First-principles data

According to PBEsol, Mg3 N3 Ta1 in Cmcm has a lowest optical-branch frequency at the BZ center (negative for an imaginary mode) of 17.67 1/cm. At the PBEsol level, ordered CdGeAs₀.₅P₁.₅ in C2 (-1% uniaxial strain along [100]) shows a lowest optical-branch frequency at the BZ center (negative for an imaginary mode) of 53.04 1/cm. At the PET-OMat-S (machine-learned potential) level, YV2Ga2 in I4/mmm (at 15 GPa) shows a lowest optical-branch frequency at the BZ center (negative for an imaginary mode) of 166.1 1/cm. At the HSE06+D3(BJ) level, S2 Se4 Sn3 in P3m1 shows a lowest optical-branch frequency at the BZ center (negative for an imaginary mode) of 24.81 1/cm. According to HSE06+D3, S in Cmme (at 8 GPa) has a lowest optical-branch frequency at the BZ center (negative for an imaginary mode) of 113.1 1/cm. At the GFN1-xTB (tight binding) level, Al3PAs2 in Cmc21 shows a lowest optical-branch frequency at the BZ center (negative for an imaginary mode) of 55.90 1/cm. According to r2SCAN, F6 V1 Zn1 in R3̄m has a lowest optical-branch frequency at the BZ center (negative for an imaginary mode) of -136.1 1/cm. At the MACE-MPA-0 (machine-learned potential) level, Co2Fe3 in C2/m shows a lowest optical-branch frequency at the BZ center (negative for an imaginary mode) of 134.3 1/cm.